{"compound": "Sc2HfZrRh12", "space_group": "I4/mmm, tetragonal", "method": "DFT-PBEsol", "V/N [Å3/atom]": 15}